Simulation summary

We ran r2SCAN+U on Cs2MnF5 (P4/mmm) and found that its cell volume per atom is 21.7 A^3/atom.
We ran r²SCAN on the (103) surface of chromium monotelluride (P4_2/mmc) and found that its workfunction is 4.86 eV.